First-principles data

Calculations on molybdenum at the silicon position (site 5 of 5) in 15R-CSi (5% Mo) with r2SCAN yield a cell spin magnetic moment of 2 μ_B.